Computed values

Compound	Symmetry	Method	Calculated band gap [eV]
AlAuSe2	No. 12	HSE06	1.87
InSb3SeTe5	No. 160	sX-LDA	0.24
InN8Sc7	No. 65	DSH	1.74
PbGe5C2	Pmm2	HSE06	0.00
AsCd4P2Rb	No. 123	MS1	0.65
As2LaPt2	No. 139	HISS	0.00
AsO8Sr3V	No. 160	HISS	6.60
HfZr3O8	C222	WC	3.86
TlMgRhI6	P312	HSE06	2.15
Mg2Hg4Se5S	Cm	r²SCAN	0.53
MnN	I4/mmm	HSE06	0.00
Ga2NSc6	No. 225	HSE06	0.00